We ran rev-vdW-DF2 on orthorhombic ordered GeS0.5Se0.5 (space group Pmn2_1) (-1.6% (010) biaxial strain) and found that its me* is 0.28 m_e.
We ran PW91 on trigonal ordered Cd0.5Zn0.5S (space group P3m1) and found that its me* is 0.15 m_e.
When a 2D form of SSeSn is calculated with DFT-PBEsol, the me* is 0.33 m_e.
When HfTiSi2O8 (space group Immm) is calculated with DFT-r2SCAN, the me* is 0.90 m_e.
When ZrPtGe (space group F-43m) is calculated with GLLB-SC, the me* is 0.87 m_e.
Experiment gives CdS (phase not stated) an electron mass of 0.204 m_e (300 K, zincblende and wurtzite not distinguished). When CdS (space group P63mc) is calculated with DFT-PBE, the me* is 0.12 m_e.
We ran LAK on rhombohedral Br3HgK (space group R3c) and found that its me* is 0.33 m_e.
We ran TASK on cubic indium fluoride (InF3) (space group Pm-3m) (-1.2% (001) biaxial strain) and found that its me* is 0.47 m_e.
When monoclinic Al3O6Y (space group C2/m) (-2.4% (001) biaxial strain) is calculated with DFT-r2SCAN, the me* is 0.43 m_e.
When rhombohedral ordered Ga0.5Al1.5O3 (space group R3) (under uniaxial strain of +2% in the [0001] direction) is calculated with PBE+D3(BJ), the me* is 0.37 m_e.
When tetragonal HfO8Si2Sr2 (space group P4bm) is calculated with DFT-r2SCAN, the me* is 0.49 m_e.
We ran DFT-PBE on rock-salt CaS (space group Fm-3m) (at 0.5 GPa) and found that its me* is 0.42 m_e.